Q: What does HSE06 give for Ba₁₅SrZr₄Ti₁₂O₄₈ in R3m, No. 160?
A: The calculated Eg (with SOC) is 4.24 eV, the calculated density is 6.00 g/cc and the decomposition energy (negative if stable) is 2 meV per atom.

Task: estimate the HSE06 result for Mg₇HgZn₅₆O₆₄ in Cm, No. 8.
Answer: calculated Eg (with SOC) 2.63 eV

Q: What does r2SCANh give for Ca24ZrTi3O32 in Pm-3m?
A: The calculated Eg (with SOC) is 4.99 eV, the calculated density is 3.38 g/cc and the decomposition energy (negative if stable) is 14 meV per atom.

Q: What does HSE06 give for Ba₁₆Cu₃₁InO₃₂ in C2/m, No. 12?
A: The calculated Eg (with SOC) is 1.79 eV, the calculated density is 5.89 g/cc and the decomposition energy (negative if stable) is 35 meV per atom.

Q: What does r2SCANh give for Y₃Bi₈InTa₄O₂₈ in P2/m, No. 10?
A: The calculated Eg (with SOC) is 2.92 eV, the calculated density is 8.49 g/cc and the decomposition energy (negative if stable) is 62 meV per atom.

Q: What does r2SCANh give for Mg₁₅ZnGe₈Si₈N₃₂ in P1, No. 1?
A: The calculated Eg (with SOC) is 3.87 eV, the calculated density is 3.97 g/cc and the decomposition energy (negative if stable) is 54 meV per atom.

Task: estimate the r2SCANh result for SrMg₁₂Zn₂₃O₃₆ in Cm, No. 8.
Answer: calculated Eg (with SOC) 2.96 eV, calculated density 4.76 g/cc and decomposition energy (negative if stable) 67 meV per atom

Q: What does HSE06 give for SrCa₃Ti₄O₁₂ in Pm, No. 6?
A: The calculated Eg (with SOC) is 3.90 eV, the calculated density is 4.34 g/cc and the decomposition energy (negative if stable) is 10 meV per atom.